Computed values

amorphous InGaZnO4, O atom (bonded to 3 Ga; 3.84 Å from the defect) at an O vacancy holding one H (charge +1; as H on metal; the missing O was bonded to 2 Ga and 1 Zn; nearest metals Ga at 1.8 Å, Zn at 2.0 Å, Ga at 2.8 Å, Zn at 3.2 Å and In at 3.3 Å) by LAK on r²SCAN geometries (remark: such values missed their lab check; a learned potential made the glass) → nuclear quadrupole coupling constant C_Q of ¹⁷O 5.50 MHz
a-InGaZnO (In:Ga:Zn = 1:1:2), O atom (bonded to 2 In and 2 Zn; 3.86 Å from the defect) at an O vacancy (charge 0; the missing O was bonded to 2 In and 1 Ga; nearest metals In at 2.0 Å, In at 2.4 Å, Ga at 2.6 Å, Zn at 3.1 Å and In at 3.8 Å) by LAK on r²SCAN geometries (remark: such values missed their lab check; a learned potential made the glass) → nuclear quadrupole coupling constant C_Q of ¹⁷O 2.85 MHz
a-InGaZnO (In:Ga:Zn = 3:1:1), O atom (bonded to 3 In and 1 Zn at 2.01 to 2.15 Å), melt-quench model no. 4, without defects by HSE06 on r²SCAN geometries (remark: such values missed their lab check; a learned potential made the glass) → nuclear quadrupole coupling constant C_Q of ¹⁷O -1.34 MHz
a-InGaZnO (In:Ga:Zn = 2:1:2), O atom (bonded to 3 In; 2.98 Å from the defect) at interstitial H (charge -1; as H on metal; nearest metals Zn at 1.8 Å, In at 1.8 Å, Zn at 3.0 Å, Ga at 3.0 Å and In at 3.0 Å) by HSE06 on r²SCAN geometries (remark: such values missed their lab check; a learned potential made the glass; usually not the lowest form at this charge; includes a lasting rearrangement of the glass) → nuclear quadrupole coupling constant C_Q of ¹⁷O 4.94 MHz
a-InGaZnO (In:Ga:Zn = 5:1:6), O atom (bonded to 2 In and 1 Zn; to 2 In and 2 Zn without the defect; 3.51 Å from the defect) at interstitial H (charge -1; as a hydroxyl; nearest metals In at 2.6 Å, In at 2.7 Å, In at 2.7 Å, Zn at 2.8 Å and Ga at 2.9 Å) by HSE06 on r²SCAN geometries (remark: such values missed their lab check; a learned potential made the glass; metals trap two of the electrons, and in HSE06 such forms are almost never as stable as charge +1; includes a lasting rearrangement of the glass) → nuclear quadrupole coupling constant C_Q of ¹⁷O 4.24 MHz
a-InGaZnO (In:Ga:Zn = 10:1:1), O atom (bonded to 2 In and 1 Ga at 1.89 to 2.12 Å), melt-quench model no. 3, without defects by r²SCAN with semicore states (remark: such values missed their lab check; a learned potential made the glass) → nuclear quadrupole coupling constant C_Q of ¹⁷O 4.41 MHz
a-InGaZnO (In:Ga:Zn = 4:1:1), O atom (bonded to 2 In and 1 Ga; to 3 In and 1 Ga without the defect; 3.72 Å from the defect) at interstitial H (charge -1; as a hydroxyl; nearest metals Ga at 2.4 Å, In at 2.6 Å, In at 2.7 Å, In at 2.8 Å and In at 3.2 Å) by LAK on r²SCAN geometries (remark: such values missed their lab check; a learned potential made the glass; metals trap two of the electrons, and in HSE06 such forms are almost never as stable as charge +1; includes a lasting rearrangement of the glass) → nuclear quadrupole coupling constant C_Q of ¹⁷O 4.55 MHz
amorphous ternary oxide containing indium and zinc in a mole ratio of 1 to 1, O atom (of a hydroxyl; neighbours In at 2.15 Å (which has 6 O), In at 2.24 Å (5 O), In at 2.36 Å (6 O); H at 1.065 Å; 1.06 Å from the defect) at interstitial H (charge +1; as a hydroxyl; nearest metals In at 2.6 Å, In at 2.6 Å, In at 2.7 Å, In at 2.8 Å and In at 2.8 Å) by HSE06 on r²SCAN geometries (remark: such values missed their lab check; a learned potential made the glass; includes a lasting rearrangement of the glass) → nuclear quadrupole coupling constant C_Q of ¹⁷O 2.03 MHz, asymmetry parameter of the nuclear quadrupole interaction 0.65
amorphous In2O3, O atom (bonded to 3 In; 3.75 Å from the defect) at interstitial H (charge -1; as H on metal; nearest metals In at 1.8 Å, In at 2.3 Å, In at 2.5 Å, In at 2.5 Å and In at 3.2 Å) by LAK on r²SCAN geometries (remark: such values missed their lab check; a learned potential made the glass; usually not the lowest form at this charge) → nuclear quadrupole coupling constant C_Q of ¹⁷O 4.05 MHz
a-InGaZnO (In:Ga:Zn = 4:2:3), O atom (bonded to 2 In and 2 Zn; 3.23 Å from the defect) at interstitial H (charge +1; as a hydroxyl; nearest metals In at 2.6 Å, In at 2.7 Å, Zn at 2.9 Å, In at 3.2 Å and In at 3.3 Å) by LAK on r²SCAN geometries (remark: such values missed their lab check; a learned potential made the glass) → nuclear quadrupole coupling constant C_Q of ¹⁷O -2.09 MHz
a-InGaZnO (In:Ga:Zn = 2:1:1), O atom (bonded to 2 In and 2 Zn; 3.73 Å from the defect) at an O vacancy (charge 0; the missing O was bonded to 1 In, 1 Ga and 1 Zn; nearest metals Ga at 1.5 Å, In at 1.7 Å, Zn at 2.0 Å, Ga at 3.1 Å and Zn at 3.5 Å) by HSE06 on r²SCAN geometries (remark: such values missed their lab check; a learned potential made the glass) → nuclear quadrupole coupling constant C_Q of ¹⁷O 2.62 MHz
a-InGaZnO (In:Ga:Zn = 1:2:1), O atom (bonded to 1 In, 2 Ga and 1 Zn at 1.85 to 2.42 Å), melt-quench model no. 4, without defects by r²SCAN with semicore states (remark: such values missed their lab check; a learned potential made the glass) → nuclear quadrupole coupling constant C_Q of ¹⁷O -3.47 MHz
amorphous Ga2O3, O atom (bonded to 3 Ga; 3.39 Å from the defect) at interstitial H (charge +1; as a hydroxyl; nearest metals Ga at 2.3 Å, Ga at 2.3 Å, Ga at 2.8 Å, Ga at 2.8 Å and Ga at 3.2 Å) by HSE06 on r²SCAN geometries (remark: such values missed their lab check; a learned potential made the glass; the sign means little, as η is near 1) → nuclear quadrupole coupling constant C_Q of ¹⁷O -4.07 MHz
amorphous ternary oxide containing indium and zinc in a mole ratio of 1 to 3, O atom (bonded to 1 In and 3 Zn; 2.71 Å from the defect) at an O vacancy holding two H (charge +2; as one H on metal and a hydroxyl; the missing O was bonded to 2 In and 2 Zn; nearest metals Zn at 1.8 Å, Zn at 2.3 Å, In at 2.5 Å, In at 2.6 Å and Zn at 2.8 Å) by DFT (r2SCAN) (remark: such values missed their lab check; a learned potential made the glass; the sign means little, as η is near 1) → nuclear quadrupole coupling constant C_Q of ¹⁷O 2.33 MHz, asymmetry parameter of the nuclear quadrupole interaction 0.93
amorphous In-Ga oxide (In:Ga = 2:1), O atom (bonded to 2 In and 1 Ga; 3.81 Å from the defect) at interstitial H (charge -1; as a hydroxyl; nearest metals Ga at 2.4 Å, In at 2.6 Å, In at 2.6 Å, Ga at 2.8 Å and In at 2.9 Å) by LAK on r²SCAN geometries (remark: such values missed their lab check; a learned potential made the glass; metals trap two of the electrons, and in HSE06 such forms are almost never as stable as charge +1) → nuclear quadrupole coupling constant C_Q of ¹⁷O 4.06 MHz
a-InGaZnO (In:Ga:Zn = 1:3:6), O atom (bonded to 4 Zn; 2.95 Å from the defect) at an O vacancy holding one H (charge +1; as H on metal; the missing O was bonded to 1 Ga and 2 Zn; nearest metals Ga at 1.8 Å, Zn at 1.9 Å, Zn at 2.3 Å, Zn at 2.6 Å and Ga at 3.3 Å) by DFT (r2SCAN) (remark: such values missed their lab check; a learned potential made the glass) → nuclear quadrupole coupling constant C_Q of ¹⁷O 2.39 MHz, asymmetry parameter of the nuclear quadrupole interaction 0.83